Computed values

compound & space group & functional & theoretical energy gap [eV] \\
\hline
Li2NbBiO6 & R3 & DFT-PBE & 1.61 \\